{"formula": "dangling orbital on arsenic back-bonded to two Ga atoms close to where Al2O3 meets the As-terminated (001) face of GaAs", "case": "0.7 Å into the GaAs from interface 1, the upper As-terminated (001) face of GaAs against Al2O3, total charge +1, reaction: As-H + H in a bond of the channel → bare As + H2", "xc": "r²SCAN", "remark": "one path at one site in one model; the bonds that change differ from those named; an end point may not be fully relaxed; a higher saddle may be missing; more than one step, with one saddle converged; not checked against measurements", "energy of the transition state relative to the neutral dangling bond alone, H2 in the gas and a hole at the valence edge of GaAs [eV]": 0.82}